At the r2SCAN level, Y₂Au₂Hg₃ (No. 12) shows an average distance from Hg to its 5 nearest neighbors of 2.969 Å.
At the r2SCAN+SOC level, Zn substituting for Si in Hf2Si (I4/mcm) (1 in 8) shows a N(E) within ~0.4 eV of E_F of 0.551 states/eV per atom.
At the SevenNet-0 (machine-learned potential) level, Y6AsN2S2 (C2/m) shows a heat of formation of -1.6 eV/atom.
At the HSE06 level, Ba₃BiAsS₈ (No. 156) shows a computed band gap of 1.5 eV.
At the LDA level, a silver-on-nickel substitution (Ag_{Ni}) in VNiP (No. 189) (1 in 9) (remark: doubtful: the average over energy may be far from the value at the Fermi level itself, and can even change the other way) shows a N(E) within ~0.4 eV of E_F of 0.945 states/eV per atom.
At the r2SCAN level, the (010) surface plane of Ti₃Pt₂PdZn₂Al (No. 38) (19.3 Å film) shows a specific surface energy of 2.3 J m-2.
According to HSE06, a chlorine-on-selenium substitution (Cl_{Se}) in BaAg₂SiSe₂Te₂ (No. 5) (1 in 8) (remark: doubtful: it includes the strain energy of another functional's geometry) has a substitutional energy of 1.0 eV.
At the PBEsol level, a neutral Pt-on-Pd antisite in ScPt5Pd2 (I4/mmm) (32-atom cell, from the pure elements) (remark: doubtful: it relaxed to a cell whose proportions differ from the given one's by over 8%) shows a ΔE_f of 0.0 eV.